Simulation summary

Compound & System & Method & Remark & Result \\
\hline
Mo(110)-(2×1)-O (θ = 1/2, 3-fold hollow sites) & Ge atom (bonded to 4 H) of intact adsorbed GeH4, coverage 0.89 per nm² & r²SCAN+rVV10 & at best metastable, as a reacted form is lower & shortest Ge–H bond length 1.51 Å; Ge-H bond length (max) 1.62 Å; perpendicular height above the outermost heavy atom of the adsorbate-free substrate 2.1 Å \\
hydroxylated α-Al$_{2}$O$_{3}$ (0001) facet with bridge-bonded OH at a surface concentration of 15.3/nm² & Ge atom (bonded to 2 H, and to O of the surface) of intact adsorbed GeH2, coverage 0.73 per nm² & r²SCAN+rVV10 & - & shortest Ge–H bond length 1.59 Å; Ge-H bond length (max) 1.60 Å; Ge–O bond length to the surface 2.06 Å; perpendicular height above the outermost heavy atom of the adsorbate-free substrate 2.1 Å \\